First-principles data

crystal & space group & theory & J_d (clean limit) [MA/cm²] \\
\hline
Ta3Sb & Pm-3n & derived from Eliashberg theory (on r2SCAN's linear response, with PBEsol's spin-orbit correction) & 0.00 \\